Simulation summary

the reaction CH3CH2OH* → CH3CH2O* + H* on Ir(111) by harmonic transition-state theory on optB88-vdW//rev-vdW-DF2 (remark: the same calculation in rev-vdW-DF2 missed its lab check on barriers) => lg(k_fwd/s⁻¹) at 200 °C 6.5, lg(k_fwd/s⁻¹) at 300 °C 7.6, lg(k_fwd/s⁻¹) at 400 °C 8.3, log10 kb (s⁻¹ per site, unit coverages) at 300 °C 7.9, log10 of the reactive sticking coefficient at 300 °C -2.2
aqueous-phase conversion of [WO2(C2H3O2)(OH)2(H2O)]⁻ to [WO2(C2H3O2)(OH)3]²⁻ with release of H⁺, ligand, in any protonation state: acetate by PBE0-D3(BJ)/SMD//B3LYP-D4 with no outer waters and a literature proton hydration energy (remark: the same calculation in ωB97M-V/SMD missed its lab check; the method's mean absolute error on like measurements is 4.1 log units) => pK_a at 25 °C 13.0
Ge, As_i center, in the most stable geometry along its diffusion pathway by hybrid DFT (HSE06) (remark: a rival form or path lies close; the same calculation in r2SCAN missed its lab check) => relaxation volume in charge state +1 with the Fermi level at the valence band maximum 30.3 Å³, relaxation volume (charge state +1, electron reservoir at the CBM) 38.5 Å³
otherwise H-terminated Si(110), reaction SiF4(g) → SiF3* + F* (dissociative adsorption) at two bonded surface atoms (bare Si and bare Si), cell area 1.25 nm² by RPBE//r²SCAN+rVV10 (remark: r2SCAN+rVV10 missed its lab check on barriers) => activation energy from the adsorbed state 0.63 eV, ΔE‡ relative to separated reactants 0.78 eV, reverse barrier 2.03 eV, overall energy barrier (largest rise from any state to a subsequent one) 0.78 eV
Mo, Fe_Mo center by RPBE => local magnetic moment on the solute atom 2.5 μ_B, defect-induced change in total magnetic moment 2.9 μ_B
a-SiO2 surface, OH coverage 4.1 nm⁻², reaction O-H* + (O)2AlEt* → (O)3Al* + C2H6 (later ligand exchange; following O-H* + AlEt3 → O-AlEt2* + C2H6 and then O-H* + O-AlEt2* → (O)2AlEt* + C2H6; the grafted Al is bonded to two O of the surface), 1.45 nm² supercell by r²SCAN+rVV10 (remark: one patch of a glass that a learned potential made) => ZPE correction to the barrier -0.10 eV
reaction Al(iPr-amd)(CH3)2* → Al(CH3)2* + iPr-amd* on Cu(111), iPr-amd: N,N'-diisopropylacetamidinate by rev-vdW-DF2 (remark: this method missed its lab check) => forward barrier Ea,fwd, referenced to the adsorbed reactant 0.85 eV, ETS relative to the gas-phase reactant -0.09 eV
gaseous CuMe2, name: dimethylcopper by ωB97M-V without VV10//ωB97X-D3(BJ) (remark: not checked against measurements) => mean electronic polarisability at zero frequency 9.80 Å³